DFT results

| crystal | space group | case | functional | remark | surface formation energy [J m⁻²] |
|---|---|---|---|---|---|
| Zn2Au2YMg(11-20) surface | P-3m1 | 8.9 Å film | r2SCAN meta-GGA | - | 1.22 |
| TaVO4(010) surface | P21/c | 9.4 Å film | DFT-LDA | - | 1.57 |
| AgBaSi(100) surface | Immm | 8.9 Å film | HSE06 hybrid DFT | doubtful: it includes the strain energy of another functional's geometry | 0.71 |
| SrHOCl(11-20) surface | P63mc | 10.3 Å film | HISS | doubtful: it includes the strain energy of another functional's geometry | 0.46 |
| Cd2HgS3 | Cmc21 | (100) surface, 18.6 Å film | PBEsol+D3 | doubtful: it includes the strain energy of another functional's geometry | 0.57 |
| AuKTe2(100) surface | P4/mbm | 8.0 Å film | r2SCAN meta-GGA | - | 0.15 |
| InSc2Y3N6(010) surface | Cmmm | 21.3 Å film | r²SCAN+D3(BJ)-ATM | - | 1.32 |
| Cu4Ni3(100) surface | C2/m | 12.3 Å film | DFT (PBEsol) | - | 2.11 |
| monoclinic wolframite-type CuWO4 | P2/c | (001) surface, 5.0 Å film | AM05 | not the ground state; doubtful: it includes the strain energy of another functional's geometry | 0.73 |
| SnAg5(010) surface | Cmmm | 6.0 Å film | vdW-DF2 | - | 0.69 |
| AlNi3(0001) surface | P63/mmc | 8.1 Å film | EAM (force field) | - | 1.96 |
| GdKTe4(100) surface | P4/nbm | 10.1 Å film | DFT (PBEsol) | - | 0.45 |
| Ni4Fe3(001) surface | Immm | 8.7 Å film | PET-OMat-S (machine-learned potential) | - | 2.44 |
| Ni3CoFe(010) surface | Cmcm | 17.3 Å film | EAM (force field) | - | 1.93 |
| Ca3HfZr2N6 | C2/m | (100) surface, 21.1 Å film | r²SCAN+rVV10 | - | 1.27 |
| MgB4(001) surface | Pnma | 3.7 Å film | DFT-LDA | doubtful: it includes the strain energy of another functional's geometry | 2.36 |
| Ta2SnO6 | C2/m | (110) surface, 10.6 Å film | BEEF-vdW | doubtful: it includes the strain energy of another functional's geometry | 0.63 |
| InWO4(010) surface | Cmmm | 7.0 Å film | SevenNet-0 (machine-learned potential) | - | 0.41 |
| pyrite-type PbO2(001) surface | Pa-3 | 8.1 Å film | DFT (PBEsol) | - | 1.04 |
| Al2In3NP4(010) surface | Cm | 5.9 Å film | r²SCAN+rVV10 | - | 1.04 |
| Fe4Al3Si | P4/mmm | (110) surface, 9.9 Å film | PET-OMat-S (machine-learned potential) | - | 1.91 |
| Cs2AgAuCl2Br4 | I4/mmm | (100) surface, 15.1 Å film | PET-OMat-S+D3(BJ) (machine-learned potential) | - | 0.21 |
| GaCoMnNb(110) surface | F-43m | 4.2 Å film | HISS | doubtful: it includes the strain energy of another functional's geometry | 1.01 |
| Pt6Ba2SiAs(11-20) surface | R-3m | 10.0 Å film | MACE-MPA-0 (machine-learned potential) | - | 0.90 |
| In6Ni3Pd(11-20) surface | P3m1 | 8.8 Å film | r2SCAN meta-GGA | - | 1.02 |
| Zn4Rh5Si(101) surface | P4/mmm | 8.7 Å film | r2SCAN meta-GGA | - | 2.19 |
| Al3Cr2(110) surface | P4132 | 9.1 Å film | PET-OMat-S (machine-learned potential) | - | 1.92 |
| AuPt2(110) surface | I4/mmm | 5.9 Å film | MACE-MPA-0 (machine-learned potential) | - | 1.52 |
| SnTi4Te8(001) surface | F-43m | 11.2 Å film | SevenNet-l3i5 (machine-learned potential) | - | 0.11 |
| RhPd5 | Cmmm | (010) surface, 5.8 Å film | DFT (PBEsol) | - | 1.89 |
| cubic Mg2Ge(110) surface | - | 11.2 Å film | PET-MAD-S 1.6+D3(BJ) (machine-learned potential) | - | 1.11 |
| Cu5AuPt6(001) surface | Immm | 11.6 Å film | HSE06 hybrid DFT | doubtful: it includes the strain energy of another functional's geometry | 1.84 |